Computed values

Fe<sub>2</sub>GeSi (P4/mmm) by r2SCAN+rVV10 -> computed band-gap energy 0.00 eV